DFT results

## Ba2CaNi3F12 (R-3m)
r2SCAN+U shifted to the HSE06 gap results
static refractive index n(0): 1.54
clamped-ion dielectric permittivity ε(∞): 2.37
589 nm refractive index: 1.55
Δn (long-wavelength limit): 0.010
birefringence at 589 nm: 0.010
Abbe number (νd): 76

## C13H14MnNO3 (C2)
r2SCAN+rVV10 results
magnitude of CQ(Mn): 52.3 MHz
highest zero-field quadrupole resonance frequency of the Mn nuclei: 15.5 MHz

## RbBa2ReO6 (P21/c)
r2SCAN results
mean atoms-in-molecules (AIM) charge on Rb: 0.84 e
mean atoms-in-molecules (AIM) charge on Ba: 1.62 e
mean atoms-in-molecules (AIM) charge on Re: 3.12 e
mean atoms-in-molecules (AIM) charge on O: -1.20 e

## CuMgAuO4 (Imma)
r2SCAN+U results
shortest Cu–O distance: 1.84 Å
shortest Mg–O distance: 1.94 Å
shortest Au–O distance: 1.98 Å